Calculated properties

Within r²SCAN+U, Cu3Ge2Nb2O12 (#201) is found to have a highest magnetic moment on any atom of 0.70 μB, a magnetisation μ0M of 0.00 T and a FM stabilisation energy against the most favourable competing order of -1 meV per magnetic atom.

Within r²SCAN, Ag4NiTi4 (#139) (remark: the magnetic order is undecided) is found to have a highest magnetic moment on any atom of 0.29 μB, a magnetisation μ0M of 0.00 T, an abs((N_↑ − N_↓)/(N_↑ + N_↓)) at EF of 0.00 % and a FM stabilisation energy against the most favourable competing order of -2 meV per magnetic atom.

Within r²SCAN+U, AlMnK2O4 (#82) is found to have a highest magnetic moment on any atom of 3.19 μB, a magnetisation μ0M of 0.00 T and a FM stabilisation energy against the most favourable competing order of -3 meV per magnetic atom.

Cs3VMo2S6O24 (#2) was studied in r²SCAN+U (remark: the magnetic order is undecided), where its highest magnetic moment on any atom equals 1.80 μB, its magnetisation μ0M equals 0.17 T and its FM stabilisation energy against the most favourable competing order equals 0.0 meV per magnetic atom.